DFT results

Formula, Space group, Method, Result
monoclinic Tl3Pu2ZrS6, "C2/m, no. 12", r2SCAN+rVV10, PDOS(EF) of thallium 6s orbitals per eV per atom of Tl 0.003; PDOS(EF) of thallium 6p orbitals per eV per atom of Tl 0.051; PDOS(EF) of plutonium 6d orbitals per eV per atom of Pu 0.18; PDOS(EF) of plutonium 5f orbitals per eV per atom of Pu 1.79; PDOS(EF) of zirconium 4d orbitals per eV per atom of Zr 0.79; PDOS(EF) of sulfur 3p orbitals per eV per atom of S 0.037
monoclinic CH5S, "Cc, no. 9", r2SCAN+rVV10, PDOS(EF) of carbon 2p orbitals per eV per atom of C 0.001; PDOS(EF) of hydrogen 1s orbitals per eV per atom of H 0.00; PDOS(EF) of sulfur 3p orbitals per eV per atom of S 0.19